Simulation summary

BaAg$_{2}$SnTeS$_{3}$ in P1 by r2SCAN+rVV10 → nearest neighbours (Sn–S) 2.40 Å, nearest neighbours (Ag–S) 2.44 Å, nearest neighbours (Ag–Te) 2.67 Å, nearest neighbours (Ba–S) 3.28 Å